Computed values

Task: estimate the LAK result for gamma-TiAl in P4/mmm (remark: doubtful: the cell and its end members may not have kept one structure).
Answer: enthalpy of mixing ΔH<sub>mix</sub> with respect to pure Fm-3m aluminum and Fm-3m titanium -487.7 meV/atom